{"formula": "Ti2VFe", "sg": "Fm-3m", "xc": "GGA-PBEsol", "largest atomic magnetic moment [Bohr magnetons]": 1.33, "μ0M [T]": 0.00, "magnitude of the spin polarisation P at the Fermi energy [%]": 0.00, "lowest energy among non-FM spin configurations, referenced to FM [meV per magnetic atom]": -33}
{"formula": "AlWO4", "sg": "C2/m", "xc": "r2SCAN+U", "ΔHf [eV per atom]": -2.67}